Compound; Symmetry; Method; Wavelength at the reflectance minimum [nm]; dip reflectivity R_dip [%]
intermetallic BaRh2Ga2; I4/mmm; r²SCAN; 530; 47
intermetallic Ba3Ag2Al7; R-3m; r²SCAN; 430; 54
BaSr2CaRh; P4/mmm; r²SCAN; 630; 46
intermetallic Y4MgRu2Cu; R-3m; r²SCAN; 560; 47
AuSrBaGe2Si; Fmmm; r²SCAN; 410; 40
CsNaN4; I41/amd; r²SCAN; 460; 1
silver tin telluride AgSnTe2; R-3m; r2SCAN+rVV10; 570; 35
Mg2NiAl3; P63/mmc; r²SCAN; 460; 64
intermetallic Mn7Co; Im-3m; r²SCAN; 490; 39
Th2YB6C3; P6/mmm; r²SCAN; 480; 37
yttrium gallium germanide Y4Ga5Ge2; P2/m; r²SCAN; 550; 48
Ba2In6Ge3; P-62m; r²SCAN; 560; 59